Simulation summary

Q: What does DD-PBE0 give for V_OH defect (one H inside an O vacancy) in a-In-Sn-Zn-O with In:Sn:Zn = 4:1:1 (per-site values, averaged) (remark: a learned potential made the glass; not checked against measurements; some of its traps are shallow in r2SCAN, and may ionise in a larger cell; leaves out sites that trap nothing; at some sites another trap is over 1 eV lower)?
A: The (1+/1-) charge transition level below the CBM is -0.81 eV and the Ec − E(+1/-1), both charge states taken after any downhill hop is -1.07 eV.

Q: What does RPBE give for interphase-boundary diffusion of Mo along coincidence-matched Rh(111)/O-terminated α-quartz SiO₂(0001) (near-coincidence 13:4 cell, rotated through 13.9°, SiO₂ layer under -1.5% and -1.5% in-plane strain) (remark: the same calculation in r2SCAN missed its lab check; an idealized interface)?
A: The migration energy of the substitutional molybdenum–rhodium vacancy complex along [1̄01] is 2.77 eV and the migration energy of the substitutional molybdenum–rhodium vacancy complex along [12̄1] is 2.77 eV.

Q: What does TASK on r2SCAN geometries give for hexagonal AlN (P63mc) with Sc substituting for 2.78% of the Al atoms (1.3×10²¹ cm⁻³) (without spin-orbit coupling, periodic arrangement of neutral dopant atoms, undoped bulk r2SCAN cell dimensions) (remark: not checked against measurements)?
A: The mean energy of the Sc d level in the conduction band relative to the VBM is 6.24 eV, the lowest energy of the scandium d level in the conduction band, referenced to the top of the valence band is 5.94 eV, the energy above the valence band edge of the top of the Sc d level in the conduction band is 6.73 eV, the occupancy of the Sc d level in the conduction band is 0.0 % and the Sc contribution to the Sc d-derived level in the conduction band is 74 %.

Task: estimate the r2SCAN+rVV10 result for the etch step O2(g) → 2 O (each on 2 C) (O2 breaking its O-O bond) on free sheet of graphene (1.30 nm² surface cell) (remark: not checked against measurements).
Answer: pre-reaction adsorption energy, negative for a bound state -0.12 eV and reaction energy with the separated reactants as the zero of energy 1.86 eV

Q: What does r2SCAN meta-GGA give for calcium on the molybdenum site (Ca_{Mo}) in MoN (Pnma, #62) (chemical potentials bounded by the elemental phases or spontaneous vacancy formation, competing compounds not considered) (remark: not checked against measurements; the perfect host can distort, which makes this less sure)?
A: The heat of solution of bulk calcium at the Mo-rich limit is -0.07 eV and the heat of solution of bulk calcium at the N-rich limit is -1.10 eV.

Task: estimate the HSE06 hybrid DFT result for the complex formed by boron on the aluminum site and magnesium on the aluminum site (B_{Al}–Mg_{Al}) in AlN (charge +1, spin 1, about Cs symmetry, nucleus: B with 3 N at 1.48 to 1.53 Å, part of the defect, 2.76 Å from the atom with the most spin).
Answer: boron-11 quadrupole coupling constant (QCC) 3.64 MHz, ηQ 0.16, local spin population from Voronoi analysis 0.001 electrons and Np↑ − Np↓ in the atom's PAW sphere -0.004 electrons

Task: estimate the RPBE result for an O vacancy near the interface of HfO2 on Ga-terminated GaAs(001) (0.1 Å into the GaAs from interface 1, the upper cation-terminated (001) face of GaAs against HfO2, total charge 0, reaction: the O vacancy + H2 → 2 H on its cations) (remark: one path at one site in one model; the products have a lower arrangement; not checked against measurements).
Answer: barrier height for the reverse reaction 0.97 eV and energy change of the reaction (products minus reactants) 0.53 eV

Q: What does rev-vdW-DF2 give for the elementary step AlI₃* → AlI₂* + I* on Al₃Sc(111) (Al/Sc termination, N(CH₃)₂ precoverage 4.3 nm⁻²) (surface cell area 1.16 nm²) (remark: this method missed its lab check on clean surfaces' barriers; the layer rearranges into a higher form than its reference, and a lower one may exist; it binds differently on the clean surface)?
A: The difference in gas-referenced transition-state energy between the covered and clean surfaces (covered − clean) is 2.27 eV.